Calculated properties

Formula & Case & Theory & Remark & O 1s binding energy shift without final-state effects, relative to the O average in the defect-free film [eV] & Initial-state O 1s core-level shift (CLS) from the same atom's binding energy in the pristine structure [eV] \\
\hline
non-crystalline InGaZnO$_{4}$ formed by cooling at 270 kelvin per picosecond & O atom (bonded to 2 In, 1 Ga and 1 Zn; 3.44 Å from the defect) at interstitial H (charge -1; as a hydroxyl; nearest metals Ga at 2.4 Å, In at 2.6 Å, In at 2.6 Å, Zn at 3.0 Å and Ga at 3.2 Å) & r²SCAN & not checked against measurements; a learned potential made the glass; it may ionize in a larger cell; metals trap two of the electrons, and in HSE06 such forms are almost never as stable as charge +1; includes a lasting rearrangement of the glass; without the cell's charged background, about 0.2 eV higher per unit of positive charge; with the core hole its sign may differ & 0.12 & -0.03 \\